Calculated properties

amorphous HfO$_2$ with 6.7 OH/nm², reaction SiCl4 → SiCl3* + Cl*, 1.19 nm² supercell
functional: r2SCAN+rVV10
remark: one patch of a glass that a learned potential made
Bader charge of the reacting Hf atom at the transition state: 2.72 e
Bader charge of the reacting O atom at the transition state: -1.42 e
Bader charge of the reacting Si atom at the transition state: 3.12 e
Bader charge of the reacting Cl atom at the transition state: -0.75 e

bare Ru(10-10), reaction Hf(NMe2)4 → Hf(NMe2)3* + NMe2* (Hf(NMe2)4 = tetrakis(dimethylamido)hafnium) at a full inhibitor layer of aniline (bound by aniline → C6H6N* + ½ H2; 3.3 per nm²), 0.92 nm² cell
functional: r2SCAN+rVV10
remark: r2SCAN+rVV10's magnetism here may be an artefact; the inhibitors move aside, over an unknown barrier
Bader charge of the reacting Hf atom at the transition state: 2.41 e
Bader charge of the reacting N atom at the transition state: -1.15 e

clean (110) facet of Cu, reaction HfCl4 → HfCl3* + Cl* at a full inhibitor layer of butanethiol (bound by BuSH → C4H9S* + ½ H2; 5.6 per nm²), less one molecule per cell,, 1.08 nm² supercell
functional: r2SCAN+rVV10
remark: the inhibitors move aside, over an unknown barrier
Bader charge of the reacting Hf atom at the transition state: 2.15 e
Bader charge of the reacting Cl atom at the transition state: -0.64 e

clean (111) facet of Rh, reaction HfCl4 → HfCl3* + Cl* at a full inhibitor layer of (dimethylamino)trimethylsilane (bound by SiMe3(NMe2) → SiC5H14N* + ½ H2; 2.0 per nm²), less one molecule per cell,, 0.99 nm² supercell
functional: r2SCAN+rVV10
remark: r2SCAN+rVV10's magnetism here may be an artefact
Bader charge of the reacting Hf atom at the transition state: 2.16 e
Bader charge of the reacting Cl atom at the transition state: -0.49 e